DFT results

compound	space group	system	theory	remark	result
N1 Ta2	No. 162	Ni dissolved, chemical-potential range limited by precipitation of the pure elements or by vacancies forming spontaneously, without other compounds as competing phases	RPBE on r2SCAN geometries	the same calculation in r2SCAN missed its lab check	equilibrium activation energy of diffusion by Ta vacancies, from its most stable site (Ta-rich) 5.00 eV; equilibrium activation energy of diffusion by Ta vacancies, from its most stable site (N-rich) 3.83 eV
C1 Ta1	No. 225	Mo dissolved, chemical-potential range limited by precipitation of the pure elements or by vacancies forming spontaneously, without other compounds as competing phases	RPBE on r2SCAN geometries	the same calculation in r2SCAN missed its lab check; this route is in doubt	equilibrium activation energy of diffusion by Ta vacancies, from its most stable site (Ta-rich) 7.21 eV; equilibrium activation energy of diffusion by Ta vacancies, from its most stable site (C-rich) 6.80 eV